Calculated properties

Crystal & Space group & Method & Computed minimum direct band gap [eV] \\
\hline
K₂Mg(SeO₃)₂ & R3̄m & hybrid DFT (HSE06) & 6.10 \\
elpasolite cesium sodium bismuth chloride & - & hybrid DFT (HSE06) & 4.85 \\